Calculated properties

Q: What does r2SCAN give for niobium nitride in Fm-3m, no. 225 (pulled along [111] under a steady isostatic pressure of 8 GPa, otherwise free to deform, stress and strain zeroed after pressurization) (remark: in r2SCAN the structure is unstable, or nearly so, even before it's strained)?
A: The minimum Nb–N distance at maximum stress among atoms that are neighbors in the unstrained crystal is 2.54 Å and the longest Nb-N distance at maximum stress among pairs that are neighbours in the undeformed lattice is 2.54 Å.